When an N vacancy near the interface of Si3N4 on the polar faces of Al0.25Ga0.75N (a-Si3N4/Al0.25Ga0.75N(000-1) N-face, interface 2, 1.4 Å into the a-Si3N4, site bonded to 3 Si) is calculated with HSE06 (remark: one site in one model; a metastable level; not converged with the cell's size; this method missed its lab check), the transition level above valence band of Al0.25Ga0.75N (0/-1) is 2.41 eV, the transition level below conduction band of Al0.25Ga0.75N (0/-1) is 1.31 eV, the transition level above valence band of amorphous Si3N4 (0/-1) is 1.86 eV and the transition level below conduction band of amorphous Si3N4 (0/-1) is 2.58 eV.